DFT results

Compound  Space group  Functional  Bulk elastic modulus [GPa]
Ba2ZrPbO6  Fm-3m, No. 225  MACE-MPA-0 (machine-learned potential)  130